## amorphous phosphosilicate with a 1:8 phosphorus-to-silicon atom ratio (represented by Si₃₂P₄O₇₄), reaction P-O + HBr → P-Br + H-O of one molecule with one P-O bond, at one 1.56 Å bond picked as typical, with the attacked P bonded to 4 O, and the leaving O to 1 P and 1 Si at an angle of 127° to the bond, before the molecule comes
r2SCAN+rVV10 results
remark: the glass is a bond-switching model
q_Bader(attacked P): 3.76 e
Bader charge q(O) of the leaving atom: -1.60 e

## orthorhombic O₃PbZr, point defect Cd(Zr)
r²SCAN results
remark: this charge state isn't settled
Q_Bader(Cd), q = 0: 1.32 e
Q_Bader(Cd), q = -2: 1.31 e

## adsorbed Mg5 cluster on the basal plane of monolayer 1T-PtSe₂, lowest form found, unreacted with the surface
rev-vdW-DF2 results
remark: the same calculation in r2SCAN+rVV10 missed its lab check; rests on an intact structure that is metastable against reacting with the surface; a cluster fell apart in this method; the flat form isn't level
energy gain per atom on clustering of isolated adatoms (positive if clustering is favorable): 0.11 eV
single-atom removal energy, referenced to an isolated adatom on the surface: 0.17 eV
per-atom energy with the bulk metal as zero: 0.45 eV
average energy per atom needed to remove all atoms of the cluster from the surface to vacuum as free atoms: 0.92 eV
fragmentation energy into adsorbed clusters of 3 and 2 atoms: 0.46 eV

## F diffusion in bulk hcp Ru
RPBE results
remark: the same calculation in r2SCAN missed its lab check
E_mig (interstitial F): 0.44 eV

## gaseous Pd(NH2)(acac), name: (acetylacetonato)(amido)palladium
G0W0@ωB97X-D3(BJ)//ωB97X-D3(BJ) results
remark: not checked against measurements
electron binding energy of occupied level 19, numbered downward from the highest with degenerate levels taken together: 22.7 eV
electron binding energy of occupied level 20, numbered downward from the highest with degenerate levels taken together: 24.0 eV
electron binding energy of occupied level 21, numbered downward from the highest with degenerate levels taken together: 24.7 eV
electron binding energy of occupied level 22, numbered downward from the highest with degenerate levels taken together: 25.4 eV
electron binding energy of occupied level 23, numbered downward from the highest with degenerate levels taken together: 31.6 eV

## otherwise clean adatom-terminated Ge(111)(2×2), reaction Br* + H* → HBr(g) (recombinative desorption) at an adatom and the nearest rest atom (Ge-Br and Sn-H), 1.66 nm² cell
HSE06-D3(BJ)//r2SCAN+rVV10 results
remark: r2SCAN+rVV10 missed its lab check on barriers
ΔE‡: 1.13 eV
reverse barrier height with respect to the products in their adsorbed state: 0.16 eV
energetic span of the reaction path, desorption included (largest rise from any state to a later one): 1.30 eV

## argutite (GeO₂), Si(Ge)-As(Ge), in its lowest form at each charge
r²SCAN results
remark: not checked against measurements
lowest eigenvalue of the elastic dipole tensor in charge state +1, with the Fermi level at the VBM (positive for lattice expansion): -12.2 eV
middle eigenvalue of the elastic dipole tensor, charge state +1, EF at the valence band maximum (positive for lattice expansion): -9.6 eV
largest eigenvalue of the defect force-dipole tensor at charge +1, with the Fermi level at the valence band edge (positive when the defect expands the lattice): -4.2 eV

## otherwise hydrogen-covered silicon (110) face, band of the Si-H stretch of SiH bonded to three Si (one mode per cell) beside the reacting site before the step H2O(g) → OH* + H* (at two bonded surface atoms (bare Si and bare Si)), 1.3 nm² cell
GGA-PBEsol results
harmonic frequency ω: 2079 cm^-1